{"formula": "ZrNbCN", "sg": "P63mc", "xc": "the RPA on formation and cohesion (on r2SCAN's orbitals)", "cohesive energy by the RPA [eV per atom]": 7.44}
{"formula": "AuHgIn", "sg": "R-3m", "xc": "the RPA on formation and cohesion (on r2SCAN's orbitals)", "cohesive energy by the RPA [eV per atom]": 2.15}